Calculated properties

With PBEsol, we obtain for the band of the Si-O stretch of OH bonded to Hf and Si (one mode per cell) at the reacting site after the step Hf-O-H* + TiCl4 → Hf-O-TiCl3* + HCl (earlier: HfCl4 binds at O-H and loses Cl as HCl, then H2O replaces the grafted group's Cl with OH, releasing HCl (three times)) on hydroxylated (101) face of α-cristobalite SiO2 with 4.9 OH nm⁻² present as single silanols (1.6 nm² supercell) (remark: such values missed their lab check in r2SCAN+rVV10; the product may have lower forms; less sure, as it couples to atoms that were held) a harmonic normal-mode frequency of 805 1/cm.